Relaxed structures from a DFT study of S on Si's site next to S on Si's site in Si (Fd-3m)

They can include metastable forms and reference structures, such as a clean host or a free molecule. Learned potentials proposed many of the starting structures, and made any amorphous part.

A periodic cell (S2Si254, charge +1, net moment 1 μB), relaxed in r2SCAN:
256
Lattice="-10.8885 10.8885 10.8885 10.8885 -10.8885 10.8885 10.8885 10.8885 -10.8885" pbc="T T T"
Si 9.55 9.539 -9.49
Si 14.934 6.829 -6.817
Si 9.55 12.212 -6.817
S 12.018 9.297 -6.575
Si 13.566 8.093 -5.371
Si 8.136 8.154 -5.432
Si 10.814 10.845 -5.371
Si 14.969 4.083 -4.083
Si 6.784 6.795 -4.072
Si 6.804 12.248 -4.083
Si 4.083 14.979 -4.074
Si 12.212 6.751 -4.028
Si 9.472 9.491 -4.028
Si 16.336 2.723 -2.721
Si 8.164 5.443 -2.721
Si 13.615 5.419 -2.696
Si 5.434 8.172 -2.719
Si 10.875 8.154 -2.693
Si 8.14 10.894 -2.696
Si 5.444 13.614 -2.721
Si 2.721 16.346 -2.709
Si 14.973 1.36 -1.362
Si 6.805 4.084 -1.362
Si 4.076 6.813 -1.363
Si 14.969 6.805 -1.36
Si 12.245 9.524 -1.351
Si 9.527 12.248 -1.36
Si 4.081 12.252 -1.362
Si 12.247 4.067 -1.344
Si 9.516 6.795 -1.341
Si 6.788 9.526 -1.344
Si 1.36 14.984 -1.347
Si 2.757 2.776 -0.054
Si 0.036 -0.012 0.024
Si 16.333 -0.002 0
Si 8.185 2.733 -0.01
Si 13.614 2.713 0.01
Si 0 5.445 0.001
Si 10.893 5.442 0.009
Si 5.454 5.464 -0.01
Si 2.717 8.171 0.001
Si 8.163 8.172 0.009
Si 5.434 10.893 0.01
Si 2.719 13.612 0
Si 0 16.354 0.022
Si 1.404 1.434 1.288
Si 6.833 1.373 1.349
Si 4.094 4.112 1.349
Si 12.25 1.356 1.366
Si 17.689 1.362 1.36
Si -1.341 4.062 1.362
Si 9.534 4.085 1.367
Si 14.973 4.084 1.362
Si 1.356 6.809 1.36
Si 6.806 6.814 1.367
Si 12.252 6.806 1.366
Si 4.077 9.529 1.366
Si 9.527 9.531 1.366
Si 1.358 12.247 1.357
Si 6.805 12.252 1.362
Si -1.362 14.971 1.362
Si 4.083 14.968 1.36
Si 1.371 17.718 1.398
S 2.95 0.229 2.493
Si 5.419 -2.685 2.734
Si 8.175 0.003 2.719
Si 13.611 -0.002 2.724
Si 19.043 -0.002 2.724
Si 0.036 2.698 2.734
Si 10.892 2.721 2.726
Si 16.333 2.722 2.724
Si 5.497 2.776 2.686
Si -2.71 5.431 2.723
Si 13.613 5.443 2.725
Si 2.724 5.454 2.719
Si 8.181 5.46 2.721
Si -0.005 8.168 2.721
Si 5.442 8.171 2.726
Si 10.892 8.171 2.724
Si 2.719 10.89 2.724
Si 8.164 10.892 2.725
Si -0.002 13.606 2.719
Si 5.443 13.612 2.724
Si 2.719 16.322 2.724
Si -0.074 18.982 2.766
Si 4.155 1.434 4.04
Si 9.525 -4.083 4.082
Si 6.815 -1.36 4.082
Si 12.247 -1.359 4.082
Si 17.683 -1.364 4.086
Si 9.53 1.362 4.087
Si 14.968 1.365 4.085
Si -4.071 4.069 4.083
Si 1.362 4.094 4.082
Si 6.829 4.108 4.089
Si 12.251 4.084 4.087
Si -1.362 6.804 4.082
Si 4.083 6.809 4.087
Si 9.535 6.814 4.088
Si 1.362 9.526 4.082
Si 6.805 9.53 4.087
Si -1.361 12.245 4.08
Si 4.086 12.247 4.085
Si 1.357 14.962 4.086
Si -1.417 17.639 4.119
Si 5.422 -5.423 5.444
Si 10.885 -5.445 5.444
Si 8.168 -2.724 5.446
Si 13.608 -2.717 5.44
Si 5.419 -0.012 5.407
Si 10.889 0.002 5.448
Si 16.327 0.003 5.446
Si -2.702 2.701 5.444
Si 2.709 2.698 5.408
Si 8.166 2.722 5.443
Si -5.437 5.436 5.445
Si -0.002 5.447 5.446
Si 5.443 5.445 5.443
Si 10.888 5.443 5.447
Si -2.724 8.164 5.444
Si 2.723 8.168 5.448
Si 8.164 8.167 5.447
Si 13.611 8.162 5.442
Si 0.004 10.887 5.44
Si 10.883 10.89 5.442
Si -2.726 13.602 5.439
Si 2.724 13.606 5.446
Si 13.611 2.727 5.452
Si 5.448 10.89 5.452
Si -0.013 16.304 5.457
Si 9.522 -6.805 6.806
Si 6.797 -4.079 6.801
Si 12.244 -4.074 6.796
Si 9.525 -1.36 6.806
Si 14.966 -1.357 6.805
Si 4.045 -1.35 6.782
Si 1.371 1.324 6.782
Si 6.783 1.36 6.784
Si 12.247 1.368 6.811
Si -1.358 4.076 6.801
Si 4.081 4.062 6.784
Si 9.525 4.084 6.81
Si -4.084 6.801 6.806
Si 1.361 6.804 6.806
Si 6.805 6.804 6.81
Si 12.25 6.805 6.807
Si -1.353 9.523 6.796
Si 4.089 9.526 6.811
Si 9.526 9.529 6.807
Si -4.082 12.244 6.797
Si 1.364 12.245 6.805
Si 6.812 12.25 6.814
Si -1.373 14.952 6.816
Si 5.422 -2.721 8.145
Si 0 2.701 8.145
Si -5.435 13.621 8.147
Si 10.888 -8.167 8.166
Si 8.161 -5.443 8.165
Si 13.611 -5.428 8.151
Si 10.885 -2.722 8.167
Si 2.719 -0.002 8.178
Si 8.152 0 8.153
Si 13.607 0.003 8.168
Si 5.439 2.718 8.16
Si 10.887 2.731 8.175
Si -2.722 5.44 8.165
Si 2.721 5.431 8.153
Si 8.167 5.446 8.171
Si -5.446 8.167 8.166
Si -0.001 8.164 8.167
Si 5.452 8.166 8.175
Si 10.886 8.165 8.163
Si -2.707 10.89 8.15
Si 2.724 10.886 8.168
Si 8.179 10.888 8.18
Si 0.005 13.602 8.169
Si 9.547 -9.529 9.549
Si 6.808 -6.807 9.529
Si 12.243 -6.78 9.502
Si 9.522 -4.084 9.527
Si 6.79 -1.361 9.515
Si 12.245 -1.359 9.527
Si 4.083 1.362 9.531
Si 9.517 1.361 9.52
Si -4.086 4.087 9.529
Si 1.36 4.069 9.515
Si 6.803 4.081 9.523
Si -6.807 6.826 9.549
Si -1.363 6.801 9.527
Si 4.082 6.796 9.52
Si 9.531 6.81 9.534
Si -4.059 9.522 9.502
Si 1.362 9.524 9.527
Si 6.817 9.527 9.541
Si -1.354 12.243 9.525
Si -6.794 12.262 9.498
Si -5.391 10.924 10.834
Si 8.172 -8.171 10.893
Si 5.447 -5.445 10.888
Si 2.724 -2.723 10.893
Si 8.157 -2.723 10.88
Si -0.002 0.003 10.893
Si 5.443 -0.002 10.888
Si 10.88 0.001 10.883
Si -2.724 2.726 10.888
Si 2.719 2.722 10.888
Si 8.164 2.723 10.885
Si -0.002 5.436 10.88
Si 5.444 5.443 10.885
Si -5.45 5.451 10.893
Si -8.179 8.203 10.913
Si -2.723 8.167 10.889
Si 2.722 8.159 10.883
Si 8.187 8.167 10.91
Si 0.004 10.884 10.89
Si 6.812 -4.092 12.249
Si 9.521 -1.362 12.243
Si 6.805 1.36 12.248
Si -1.371 4.091 12.249
Si 4.081 4.084 12.247
Si 1.359 6.8 12.243
Si -1.358 9.524 12.249
Si 4.08 9.525 12.246
Si -6.733 9.571 12.177
Si 4.086 -1.363 12.252
Si 1.358 1.365 12.252
Si -4.106 6.826 12.251
Si 6.804 6.805 12.251
Si 5.448 -2.729 13.61
Si 2.719 -0.002 13.609
Si 8.164 -0.002 13.608
Si -0.008 2.727 13.61
Si 5.434 2.713 13.606
Si 2.718 5.443 13.607
Si 8.14 5.419 13.606
Si -2.736 5.458 13.611
Si 0.001 8.162 13.609
Si 5.439 8.165 13.607
Si 4.089 -4.089 14.973
Si 1.362 -1.359 14.974
Si 6.805 -1.364 14.97
Si -1.368 1.368 14.973
Si 4.077 1.356 14.971
Si -4.098 4.096 14.972
Si 1.356 4.084 14.969
Si 6.788 4.067 14.974
Si 4.077 6.806 14.968
Si 5.442 -0.004 16.328
Si -2.731 2.731 16.334
Si 2.717 2.721 16.328
Si 5.434 5.442 16.327
Si 4.083 -1.365 17.69
Si 1.356 1.362 17.69
Si 4.076 4.086 17.686
Si 2.724 0.003 19.045
Si 1.361 -1.36 20.405

A periodic cell (S2Si254), relaxed in r2SCAN:
256
Lattice="-10.8885 10.8885 10.8885 10.8885 -10.8885 10.8885 10.8885 10.8885 -10.8885" pbc="T T T"
Si 8.17 10.889 -8.166
Si 9.525 6.805 -6.806
Si 14.968 6.807 -6.809
Si 6.808 9.526 -6.803
Si 10.885 5.443 -5.445
Si 8.167 8.165 -5.443
Si 8.165 13.609 -5.444
Si 5.442 16.332 -5.444
Si 4.083 4.084 -4.084
Si 9.523 4.083 -4.081
Si 6.795 6.81 -4.088
Si 12.244 6.814 -4.092
Si 9.525 9.528 -4.083
Si 6.785 12.244 -4.103
Si 5.447 2.724 -2.722
Si 10.888 2.721 -2.721
Si 2.726 5.422 -2.7
Si 8.16 5.447 -2.725
Si 13.61 5.459 -2.737
Si 5.424 8.172 -2.741
Si 10.885 8.167 -2.721
Si 2.723 10.89 -2.719
Si 8.156 10.889 -2.732
Si 5.439 13.606 -2.732
Si 4.086 1.36 -1.362
Si 6.81 4.081 -1.358
Si 12.244 4.105 -1.383
Si 4.083 6.807 -1.362
Si 9.523 6.803 -1.361
Si 1.36 9.527 -1.357
Si 6.795 9.527 -1.37
Si 9.52 12.249 -1.367
Si 4.084 12.251 -1.359
Si 6.802 14.969 -1.366
Si 4.082 17.687 -1.367
Si 9.547 1.356 -1.342
Si 1.36 4.069 -1.346
Si 0.003 -0.004 0.002
Si 5.446 0 0
Si 10.918 -0.008 0.024
Si 2.726 2.714 0.009
Si 8.176 2.717 0.005
Si 13.635 2.769 -0.047
Si 0.004 5.442 0.006
Si 5.447 5.445 -0.002
Si 10.888 5.443 0.001
Si 2.725 8.167 0.002
Si 8.16 8.167 -0.006
Si 0 10.892 0.002
Si 5.444 10.888 -0.002
Si 10.883 10.89 -0.003
Si 2.721 13.611 -0.002
Si 2.723 19.05 -0.003
Si 12.273 1.431 1.292
Si 9.55 -1.353 1.392
Si 1.362 1.356 1.366
Si 6.803 1.362 1.36
Si 17.713 1.37 1.352
Si -1.355 4.085 1.366
Si 4.086 4.084 1.362
Si 9.547 4.064 1.367
Si 14.98 4.103 1.352
Si 1.364 6.807 1.365
Si 6.81 6.799 1.362
Si 12.246 6.807 1.362
Si -1.36 9.531 1.365
Si 4.085 9.527 1.362
Si 9.524 9.526 1.356
Si 6.806 12.249 1.358
Si 1.36 12.253 1.362
Si 4.082 14.973 1.358
Si 1.359 17.691 1.356
Si -1.36 20.413 1.362
S 13.843 0.232 2.49
Si 16.308 -2.692 2.731
Si 2.724 -0.002 2.724
Si 8.162 0.002 2.721
Si 0.003 2.721 2.726
Si 5.446 2.722 2.723
Si 10.918 2.699 2.731
Si 16.379 2.769 2.697
Si 2.725 5.444 2.724
Si 8.175 5.435 2.722
Si 13.61 5.448 2.722
Si -2.708 5.459 2.722
Si 0.004 8.171 2.724
Si 5.447 8.161 2.72
Si 10.885 8.167 2.722
Si -2.723 10.892 2.724
Si 2.72 10.887 2.72
Si 8.165 10.887 2.719
Si -0.006 13.614 2.72
Si 5.435 13.602 2.717
Si 2.72 16.332 2.719
Si 0 19.052 2.722
Si 14.94 -4.06 4.075
Si 1.358 -1.359 4.082
Si 6.801 -1.361 4.084
Si 9.55 1.33 4.075
Si -1.36 1.361 4.087
Si 4.081 1.364 4.084
Si 15.041 1.431 4.059
Si -4.062 4.105 4.088
Si 1.362 4.084 4.086
Si 6.814 4.073 4.084
Si 12.247 4.087 4.085
Si -1.353 6.814 4.088
Si 4.088 6.802 4.085
Si 9.526 6.803 4.083
Si -4.083 9.529 4.086
Si 1.362 9.529 4.085
Si 6.805 9.524 4.082
Si 4.078 12.245 4.082
Si 9.528 12.246 4.08
Si -1.365 12.255 4.085
Si 1.357 14.972 4.082
Si 6.79 14.957 4.083
S 12.016 -1.593 4.316
Si 16.312 -5.425 5.439
Si 2.72 -2.717 5.44
Si 0 0.001 5.447
Si 5.442 0.003 5.444
Si 16.308 -0.008 5.414
Si 2.723 2.725 5.449
Si 8.185 2.702 5.439
Si 13.602 2.699 5.414
Si 0 5.443 5.448
Si 5.45 5.439 5.444
Si 10.887 5.446 5.446
Si -2.724 8.167 5.448
Si 2.722 8.163 5.443
Si 8.165 8.163 5.444
Si -5.442 10.89 5.449
Si -0.004 10.889 5.443
Si 5.442 10.885 5.441
Si -2.728 13.617 5.444
Si 2.718 13.609 5.441
Si 8.164 13.604 5.44
Si 5.437 16.331 5.44
Si 13.586 -2.792 5.514
Si 8.146 -2.731 5.454
Si 10.818 -0.024 5.514
Si 6.79 -4.09 6.813
Si 4.079 -1.357 6.804
Si 14.94 -1.353 6.782
Si 12.257 1.33 6.782
Si 1.359 1.366 6.809
Si 6.806 1.361 6.804
Si -1.364 4.083 6.809
Si 4.082 4.089 6.812
Si 9.531 4.073 6.801
Si 14.966 4.064 6.785
Si -4.084 6.803 6.809
Si 1.361 6.805 6.808
Si 6.804 6.802 6.807
Si 12.249 6.803 6.806
Si -6.801 9.526 6.809
Si -1.362 9.528 6.808
Si 4.082 9.524 6.804
Si 9.535 9.523 6.797
Si -4.078 12.249 6.812
Si 1.357 12.249 6.804
Si 6.807 12.245 6.799
Si 4.078 14.974 6.799
Si 12.224 -4.13 6.853
Si 9.48 -1.386 6.853
Si 10.893 2.702 8.147
Si 8.165 -5.445 8.167
Si 5.437 -2.717 8.169
Si 10.879 -2.731 8.186
Si 2.72 0.003 8.167
Si 8.144 0.005 8.189
Si 0 2.729 8.172
Si 5.446 2.726 8.166
Si -2.72 5.447 8.172
Si 8.168 5.439 8.164
Si 13.61 5.435 8.157
Si 2.722 5.454 8.176
Si -5.439 8.167 8.172
Si -0.002 8.165 8.165
Si 5.442 8.166 8.168
Si 10.888 8.163 8.168
Si -8.164 10.887 8.167
Si -2.713 10.889 8.176
Si 2.722 10.889 8.163
Si 8.18 10.889 8.152
Si 5.451 13.618 8.152
Si 6.805 -6.805 9.527
Si 4.078 -4.077 9.526
Si 9.519 -4.09 9.542
Si 1.357 -1.359 9.527
Si 6.79 -1.361 9.542
Si 4.082 1.364 9.526
Si 9.528 1.361 9.527
Si 1.36 4.092 9.537
Si 6.802 4.088 9.53
Si 12.248 4.073 9.518
Si -1.357 6.81 9.538
Si 4.077 6.825 9.547
Si 9.525 6.802 9.528
Si -9.526 9.524 9.527
Si -4.075 9.527 9.537
Si 1.359 9.526 9.524
Si 6.827 9.522 9.505
Si 4.092 12.259 9.508
Si 5.491 10.913 10.842
Si 8.18 -8.159 10.881
Si 5.451 -5.43 10.881
Si 2.718 -2.719 10.89
Si 8.164 -2.717 10.895
Si 5.435 0.005 10.897
Si -2.722 2.724 10.885
Si 2.721 2.724 10.888
Si 8.166 2.726 10.887
Si -5.443 5.445 10.885
Si 10.888 5.439 10.882
Si 0.005 5.464 10.909
Si 5.439 5.454 10.893
Si -2.704 8.172 10.909
Si 2.713 8.197 10.912
Si 8.165 8.166 10.89
Si 1.36 1.36 12.247
Si -1.361 4.084 12.249
Si 4.084 4.082 12.249
Si -4.083 6.806 12.249
Si -6.807 9.527 12.247
Si 4.152 9.551 12.18
Si 6.807 -4.077 12.254
Si 4.078 -1.36 12.254
Si 6.806 1.364 12.25
Si 9.52 4.089 12.25
Si 1.369 6.829 12.28
Si 6.785 6.825 12.255
Si 5.442 -2.719 13.615
Si 2.72 0.002 13.613
Si 0 2.721 13.608
Si 5.444 2.724 13.611
Si -2.745 5.422 13.606
Si 2.723 5.441 13.609
Si 8.156 5.454 13.61
Si -0.07 8.097 13.635
Si -5.447 8.167 13.608
Si 4.082 -4.082 14.975
Si 1.362 -1.363 14.97
Si 4.085 1.36 14.972
Si 1.36 4.079 14.972
Si 6.795 4.092 14.972
Si -1.409 6.758 14.997
Si 2.722 -2.721 16.336
Si 0.004 -0.001 16.328
Si 2.725 2.721 16.333
Si -0.01 5.425 16.342
Si 1.364 1.358 17.692
Si -1.369 4.069 17.701
Si 0.004 2.716 19.057
Si -1.355 1.356 20.414
